Compound & Case & Functional & Remark & Result \\
\hline
pristine W(110) & reaction HfCl4 → HfCl3* + Cl* at a full inhibitor layer of benzoic acid (bound by PhCOOH → C7H5O2* + ½ H2; 2.0 per nm²), 1.48 nm² supercell, gas pressure 10 Pa & transition-state theory on optB88-vdW//r2SCAN+rVV10 & not checked against measurements; from a constrained structure, not a true saddle; no saddle was found; the inhibitors move aside, over an unknown barrier; the product can fall back, so it assumes a further step that takes 1 s; with estimated vibrations & log10 of the site-normalised net rate (s⁻¹) at 150 °C, parallel reactions not considered -4.7; log10 of the site-normalised net rate (s⁻¹) at 250 °C, parallel reactions not considered -6.4; log10 of the site-normalised net rate (s⁻¹) at 350 °C, parallel reactions not considered -7.6 \\
pristine Pt(111) & reaction Ru(acac)3 → C15H20O6Ru* + H* (by C-H scission; Ru(acac)3 = tris(acetylacetonato)ruthenium), 1.67 nm² supercell, gas pressure 10 Pa & transition-state theory on r2SCAN+rVV10 & this method missed its lab check on sticking probabilities; its electronic state is in doubt; the adsorbed molecule has a nearly broken bond & Arrhenius activation energy of the reaction from the adsorbed state at 250 °C 1.19 eV; base-10 logarithm of the Arrhenius A factor for reaction from the adsorbed precursor state in s⁻¹ at 250 °C 11.8; log10 k$_{fwd}$ (k$_{fwd}$ in s⁻¹, adsorbed reactant) at 250 °C 0.3 \\
OH-terminated amorphous Al$_2$O$_3$ (7.2 OH nm⁻²) & Mo(CO)6 adsorbed on a full inhibitor layer of trimethoxy(phenyl)silane (bound by SiPh(OMe)3 + H* → SiC8H11O2* + CH4O; 1.8 per nm²), 1.11 nm² of surface per supercell & transition-state theory on rev-vdW-DF2//r2SCAN+rVV10 & not checked against measurements; one patch of a glass that a learned potential made; the slab has a lower form; with estimated vibrations & log10 k$_{des}$ (k$_{des}$ in s⁻¹) for desorption of the intact molecule at 150 °C 12.5 \\
methylated a-SiO$_2$ slab modeling SiOCH, bearing 2.8 Si-CH$_3$ groups and 1.4 OH groups per nm² & reaction O-[C3H9Si]* + Ni(dmap)2 → O-Ni(dmap)* + [C3H9Si]dmap (Ni(dmap)2 = bis(1-dimethylamino-2-propoxo)nickel) at a full inhibitor layer of (dimethylamino)trimethylsilane (bound by SiMe3(NMe2) + H* → SiC3H9* + C2H7N; 0.7 per nm²), 1.45 nm² supercell, gas pressure 10 Pa & transition-state theory on HSE06-D3(BJ)//r2SCAN+rVV10 & not checked against measurements; an unconfirmed saddle; one patch of a glass that a learned potential made; the slab may have a lower form; with estimated vibrations & log10 k$_{fwd}$ (k$_{fwd}$ in s⁻¹, adsorbed reactant) at 250 °C -8.0 \\
Cu2O(100) with 5.6 bridging OH per nm² (a model of copper's native oxide), carrying the product of O-H* + MoOCl4 → O-MoOCl3* + HCl & reaction MoOCl3* + H2 → MoHCl3(OH)*, 1.43 nm² cell, gas at 10 Pa & transition-state theory on r2SCAN+rVV10 & not checked against measurements; the precursor's own reaction is doubtful; the product can fall back, so it assumes a further step that takes 1 s; with estimated vibrations & log10 of the site-normalised net rate (s⁻¹) at 150 °C, parallel reactions not considered -20.2; log10 of the site-normalised net rate (s⁻¹) at 250 °C, parallel reactions not considered -18.5; log10 of the site-normalised net rate (s⁻¹) at 350 °C, parallel reactions not considered -17.5; log10 of the site-normalised net rate (s⁻¹) at 450 °C, parallel reactions not considered -16.7 \\
bare cubic TaN(100), distorted & reaction MoO2Cl2 → MoO2Cl* + Cl* at a full inhibitor layer of bis(dimethylamino)dimethylsilane (bound by SiMe2(NMe2)2 → SiC4H12N* + C2H6N*; 1.3 per nm²), 1.54 nm² supercell, gas pressure 10 Pa & transition-state theory on optB88-vdW//r2SCAN+rVV10 & not checked against measurements; from a constrained structure, not a true saddle; its electronic state is in doubt; the ideal slab's distortion is peculiar to this cell; with estimated vibrations & log10 of the reverse rate constant in s⁻¹ at 400 °C 8.4; log10 γ (γ = reaction probability per collision) at 400 °C 0.0 \\
bare Ru(0001) & reaction [C5HF6O2]* + Ru(tmm)(CO)3 → [C5HF6O2]Ru(tmm)(CO)2* + CO (Ru(tmm)(CO)3 = tricarbonyl(trimethylenemethane)ruthenium) at a full inhibitor layer of hexafluoroacetylacetone (enol) (bound by Hhfac → C5HO2F6* + ½ H2; 2.5 per nm²), 1.57 nm² cell, gas at 10 Pa & transition-state theory on rev-vdW-DF2//r2SCAN+rVV10 & not checked against measurements; from a constrained structure, not a true saddle; with estimated vibrations & log10 k$_{fwd}$ (k$_{fwd}$ in s⁻¹, adsorbed reactant) at 250 °C -14.8 \\
a-Si$_3$N$_4$ with 4.3 NH$_2$/nm² and 4.3 NH/nm² & reaction CCTBA → Co2(CO)5(C6H10)* + CO (CCTBA = dicobalt hexacarbonyl tert-butylacetylene), 1.16 nm² of surface per supercell & r2SCAN+rVV10 & this method missed its lab check on barriers; a lower, reacted state exists; its edge-sharing tetrahedra may be unusually reactive; one patch of a glass that a learned potential made; the adsorbed and transition states count from slightly different forms of the surface; the reference surface relaxed to a lower form; the slab has a lower form & activation energy E$_a$ referenced to the adsorbed state 1.49 eV \\
clean TiC (100) facet & reaction RuO4 → RuO3* + O*, 1.21 nm² of surface per supercell & optB88-vdW//r2SCAN+rVV10 & r2SCAN+rVV10 missed its lab check on barriers; a structure isn't fully relaxed; its electronic state is in doubt & activation energy E$_a$ referenced to the adsorbed state 1.09 eV; apparent activation energy relative to the separated reactants -3.04 eV \\
OH-terminated amorphous HfO$_2$ (6.7 OH nm⁻²) & reaction C3H3N2* + H* → imidazole at a full inhibitor layer of imidazole (bound by imidazole + OH* → C3H3N2* + H2O; 3.3 per nm²), 1.19 nm² of surface per supercell & HSE06-D3(BJ)//r2SCAN+rVV10 & r2SCAN+rVV10 missed its lab check on layers' densities and losses; one patch of a glass that a learned potential made; other bonds change too & ΔE$_{rxn}$ (adsorbed products) -0.14 eV; reaction energy to the separated products 1.92 eV; gaseous product desorption energy 2.06 eV \\
monoclinic ZrO$_2$($\bar{1}$11), hydroxylated (4.5 bridging OH per nm²) & reaction MoO2(acac)2 → MoO2(acac)* + acac* (MoO2(acac)2 = bis(acetylacetonato)dioxomolybdenum), 1.33 nm² supercell, gas pressure 10 Pa & transition-state theory on HSE06-D3(BJ)//r2SCAN+rVV10 & r2SCAN+rVV10 missed its lab check on sticking probabilities; a lower path may exist; includes a rearrangement of the surface; other bonds change too; the saddle may be that of another motion; with estimated vibrations & log10 of the site-normalised net rate (s⁻¹) at 150 °C, parallel reactions not considered 3.9; log10 of the site-normalised net rate (s⁻¹) at 250 °C, parallel reactions not considered 4.1; log10 of the site-normalised net rate (s⁻¹) at 350 °C, parallel reactions not considered 4.1; log10 of the site-normalised net rate (s⁻¹) at 450 °C, parallel reactions not considered 4.0 \\
bare TiN(100) & reaction [C4H9S]* + LaCp3 → C5H5* + [C4H9S]La(C5H5)2 (LaCp3 = tris(cyclopentadienyl)lanthanum) at a full inhibitor layer of butanethiol (bound by BuSH → C4H9S* + ½ H2; 5.6 per nm²), less one molecule per cell,, 1.78 nm² cell & optB88-vdW//r2SCAN+rVV10 & not checked against measurements; from a constrained structure, not a true saddle; the reference layer relaxed to a lower form; the top may be a constrained point on the way into the layer & apparent activation energy relative to the separated reactants 0.91 eV \\
pristine Cu(111) & reaction Ru(PhEt)(Et-chd) → Ru(PhEt)* + Et-chd* (Ru(PhEt)(Et-chd) = (1-ethyl-1,4-cyclohexadiene)(ethylbenzene)ruthenium) at a full inhibitor layer of aniline (bound by aniline → C6H6N* + ½ H2; 5.4 per nm²), less one molecule per cell,, 1.48 nm² supercell, gas pressure 10 Pa & transition-state theory on optB88-vdW//r2SCAN+rVV10 & not checked against measurements; a surface atom is drawn up, over an unknown barrier; from a constrained structure, not a true saddle; the inhibitors move aside, over an unknown barrier; with estimated vibrations & Arrhenius activation energy of the reaction from the adsorbed state at 250 °C 3.06 eV; log10 k$_{fwd}$ (k$_{fwd}$ in s⁻¹, adsorbed reactant) at 250 °C -13.6; log10 γ (γ = reaction probability per collision) at 250 °C -25.1 \\
amorphous RuO$_2$ film on Ru(0001) bearing 3.8 OH/nm² (model of the native oxide on Ru) & reaction Ti(NMe2)4 → Ti(NMe2)3* + NMe2* (Ti(NMe2)4 = tetrakis(dimethylamido)titanium), 1.57 nm² supercell, gas pressure 10 Pa & transition-state theory on r2SCAN+rVV10 & this method missed its lab check on sticking probabilities; includes a change of the surface's moments; includes a rearrangement of the surface; one patch of a glass that a learned potential made; other bonds change too; the product can fall back, so it assumes a further step that takes 1 s; with estimated vibrations & log10 of the site-normalised net rate (s⁻¹) at 150 °C, parallel reactions not considered -8.5; log10 of the site-normalised net rate (s⁻¹) at 250 °C, parallel reactions not considered -7.0; log10 of the site-normalised net rate (s⁻¹) at 350 °C, parallel reactions not considered -6.0; log10 of the site-normalised net rate (s⁻¹) at 450 °C, parallel reactions not considered -5.3 \\
pristine Mo(110) & reaction MoO2Cl2 → MoO2Cl* + Cl* at a full inhibitor layer of iodoethane (bound by EtI → C2H5* + I*; 2.6 per nm²), less one molecule per cell,, 1.54 nm² supercell, gas pressure 10 Pa & transition-state theory on r2SCAN+rVV10 & not checked against measurements; an upper limit; the inhibitors move aside, over an unknown barrier; with estimated vibrations & log10 γ (γ = reaction probability per collision) at 400 °C 0.0 \\
wurtzite CoO(0001) with 5.7 bridging OH per nm² (a model of cobalt's native oxide) & reaction Mo(C6H6)2 → C12H11Mo* + H* (by C-H scission), 1.40 nm² cell & rev-vdW-DF2//r2SCAN+rVV10 & r2SCAN+rVV10 missed its lab check on barriers; a lower path may exist; a structure isn't fully relaxed; this method nearly closes the oxide's gap & apparent activation energy relative to the separated reactants 0.91 eV \\
amorphous MoO3 with 4.1 OH per nm² (a model of molybdenum's native oxide), carrying the product of Ru(cymene)(chd) → Ru(cymene)* + chd & reaction Ru(cymene)* + H2 → Ru(H2)* + cymene, 1.46 nm² cell & HSE06-D3(BJ)//r2SCAN+rVV10 & not checked against measurements; a lower path may exist; from a constrained structure, not a true saddle; includes a rearrangement of the surface; one patch of a glass that a learned potential made; the precursor's own reaction is doubtful & activation energy E$_a$ referenced to the adsorbed state 1.32 eV \\
hydroxylated hexagonal La2O3(0001), with 10.0 OH per nm² & reaction HfCl4 → HfCl3* + Cl* at a full inhibitor layer of butanethiol (bound by BuSH + OH* → C4H9S* + H2O; 5.8 per nm²), 1.20 nm² cell & ωB97M-V//r2SCAN+rVV10 & not checked against measurements; an unconfirmed saddle; the inhibitors move aside, over an unknown barrier; the slab has a lower form; the surface has many forms, and lower ones may exist & apparent activation energy relative to the separated reactants 1.52 eV; activation energy E$_a$ referenced to the adsorbed state 1.91 eV; E$_{TS}$(inhibited) − E$_{TS}$(uninhibited), each at its best site 4.79 eV \\
Ge(100)-(2×1) with H-Ge-Ge-H surface dimers (one H per dimer atom) & HfCl4 adsorbed, 1.28 nm² supercell, gas pressure 10 Pa & transition-state theory on HSE06-D3(BJ)//r2SCAN+rVV10 & not checked against measurements & log10 θ$_{eq}$ of the intact molecule at 250 °C, neglecting reactions -5.6 \\
NiSi(010) without adsorbates, in the Pnma convention that takes b as the shortest axis & reaction [C4H9S]* + MoO2Cl2 → Cl* + [C4H9S]MoO2Cl at a full inhibitor layer of butanethiol (bound by BuSH → C4H9S* + H*; 4.4 per nm²), 1.13 nm² supercell, gas pressure 10 Pa & transition-state theory on optB88-vdW//r2SCAN+rVV10 & not checked against measurements; from a constrained structure, not a true saddle; the products lie above the transition state; the separated products may be too high; the slab has a lower form; the top is only an upper limit; the top may be a constrained point on the way into the layer; with estimated vibrations & log10 of the site-normalised net rate (s⁻¹) at 400 °C, parallel reactions not considered 0.7 \\
pristine Co(0001) & reaction CoCp2 → Co(C5H5)* + C5H5* (CoCp2 = bis(cyclopentadienyl)cobalt) at a full inhibitor layer of acetic acid (bound by AcOH → C2H3O2* + ½ H2; 6.8 per nm²), less one molecule per cell,, 1.47 nm² supercell, gas pressure 10 Pa & transition-state theory on optB88-vdW//r2SCAN+rVV10 & not checked against measurements; a structure isn't fully relaxed; from a constrained structure, not a true saddle; its electronic state is in doubt; the inhibitors move aside, over an unknown barrier; with estimated vibrations & log10 k$_{fwd}$ (k$_{fwd}$ in s⁻¹, adsorbed reactant) at 250 °C -29.6 \\
Si(100)-(2×1), with one NH2 and one H on each dimer, and every NH2 on the same side of the row & reaction N-H* + Ru(EtCp)2 → N-Ru(EtCp)* + EtCpH (Ru(EtCp)2 = bis(ethylcyclopentadienyl)ruthenium) at a full inhibitor layer of butanethiol (bound by BuSH + NH2* → C4H9S* + NH3; 3.4 per nm²), less one molecule per cell,, 1.18 nm² cell & rev-vdW-DF2//r2SCAN+rVV10 & not checked against measurements & apparent activation energy relative to the separated reactants 2.23 eV; reaction energy from the separated reactants to the adsorbed products 1.59 eV; E(separated products) − E(separated reactants) 1.66 eV \\